Computed values

| crystal | space group | system | method | remark | result | experiment |
|---|---|---|---|---|---|---|
| HfZrC$_2$ | P4/mmm, tetragonal | (110) slab, 11.5 Å film | LDA | - | surface energy 2.04 J m⁻² | - |
| rock-salt PbSe | Fm-3m | - | HSE06 | - | theoretical max. energy gap near E$_F$ 0.902 eV; theoretical occupied-unoccupied gap 0.902 eV | band gap 0.28 eV (cubic) |
| BaAuInAs$_2$ | P3m1, trigonal | Au$_\text{As}^{0}$ (3-fold site), 30-atom cell | PBEsol | - | mean outward relaxation of the nearest neighbours around the defect 0.004 angstrom; maximum displacement of a host atom from its unrelaxed position 0.223 angstrom | - |
| Sn$_2$GeSiO$_8$ | Cmm2, orthorhombic | Bi$_\text{Sn}$ (site 2 of 2), 1 in 4 | MACE-MPA-0 (machine-learned potential) | - | substitution energy 2.79 eV | - |
| CsBi$_2$ | Fd$\bar{3}$m, cubic | - | PBE | doubtful | mean density of states in a window of roughly ±0.4 eV centred on E$_F$ 0.450 states/eV per atom | - |
| WMoS$_3$Se | P3m1, trigonal | - | PBE+D3(BJ) | - | length of lattice vector a 3.182 angstrom; lattice parameter c 24.51 angstrom | - |
| CeS | Fm$\bar{3}$m, cubic | (110) slab, 9.9 Å film | MACE-MPA-0 (machine-learned potential) | - | surface energy 1.09 J m⁻² | - |
| YInGe$_2$O$_7$ | C2, monoclinic | - | LDA | - | volume 13.1 Å³ per atom | - |